When TaRe3Al4 (space group P4mm, #99) is calculated with r²SCAN, the net magnetic moment μ is 0.00 μB per atom. We ran PBE on Cs3Cu8Se6 (space group C2/m, #12) and found that its net magnetic moment μ is 0.00 μB per atom. When Mg2VH6 (space group P42/mnm, #136) is calculated with r²SCAN, the net magnetic moment μ is 0.00 μB per atom. When YNiIr (space group Imma, #74) is calculated with r²SCAN, the net magnetic moment μ is 0.00 μB per atom. When ordered Hf0.75Zr0.25O2 (space group P1, #1) is calculated with r²SCAN, the net magnetic moment μ is 0.00 μB per atom. When Mg5BeN4 (space group Pm, #6) is calculated with r²SCAN, the net magnetic moment μ is 0.00 μB per atom. When NdMn6GaGe5 (space group Amm2, #38) is calculated with r²SCAN (remark: 4f moments left out), the net magnetic moment μ is 0.00 μB per atom. We ran PBE on Zr2PTe2 (space group R-3m) and found that its net magnetic moment μ is 0.00 μB per atom. We ran r2SCAN+rVV10 on kotulskite (PdTe) and found that its net magnetic moment μ is 0.00 μB per atom. We ran optB86b-vdW on PbO (space group R3, #146) and found that its net magnetic moment μ is 0.00 μB per atom. When Ni3UO6 (space group Cmc21, #36) is calculated with r2SCAN+rVV10, the net magnetic moment μ is 0.00 μB per atom. We ran r2SCAN+U on TlFeF3 (space group Cmmm, #65) and found that its net magnetic moment μ is 0.00 μB per atom. When LaRu3As2 (space group P6/mmm, #191) is calculated with r²SCAN, the net magnetic moment μ is 0.00 μB per atom. When BaSi2O5 (space group P-3, #147) is calculated with r2SCAN+rVV10, the net magnetic moment μ is 0.00 μB per atom. We ran r2SCAN+U on tetragonal BiCoO3 and found that its net magnetic moment μ is 0.00 μB per atom. When Cr6IrSi (space group Pm-3) is calculated with PBE, the net magnetic moment μ is 0.00 μB per atom. We ran r²SCAN on Cr2H5 (space group C2/c, #15) and found that its net magnetic moment μ is 0.00 μB per atom. We ran r²SCAN on YIrGa (space group Pnma, #62) and found that its net magnetic moment μ is 0.00 μB per atom. When SmAgGe (space group P63mc, #186) is calculated with PBE (remark: 4f moments left out), the net magnetic moment μ is 0.00 μB per atom. We ran PBE on USbAs (space group P4/nmm) and found that its net magnetic moment μ is 0.00 μB per atom. When FePS (space group P21/c, #14) is calculated with r2SCAN+rVV10, the net magnetic moment μ is 0.00 μB per atom. We ran r²SCAN on Ge2RuI6 (space group C2/m) and found that its net magnetic moment μ is 0.00 μB per atom. When Na2CrS2 (space group Cmc21, #36) is calculated with r²SCAN, the net magnetic moment μ is 0.00 μB per atom. When CuRh2O6 (space group Pnnm, #58) is calculated with r²SCAN, the net magnetic moment μ is 0.00 μB per atom. When Li2Pb2O5 (space group P21/m, #11) is calculated with PBE, the net magnetic moment μ is 0.00 μB per atom. When CsAlCl4 (space group I41/a, #88) is calculated with r2SCAN+rVV10, the net magnetic moment μ is 0.00 μB per atom. When RbCdZrF7 (space group Cmcm) is calculated with r²SCAN, the net magnetic moment μ is 0.00 μB per atom. When Se4S4 (space group P2/c, #13) is calculated with r2SCAN+rVV10, the net magnetic moment μ is 0.00 μB per atom. We ran r2SCAN+rVV10 on Cr3O8 (space group C2/m) and found that its net magnetic moment μ is 0.00 μB per atom. We ran r2SCAN+rVV10 on AgI2Cl (space group Cm, #8) and found that its net magnetic moment μ is 0.00 μB per atom. When Cs2MnCrO4 (space group C2221, #20) is calculated with PBE, the net magnetic moment μ is 0.38 μB per atom. When Cs3BiF6 (space group Fm-3m, #225) is calculated with r²SCAN, the net magnetic moment μ is 0.00 μB per atom.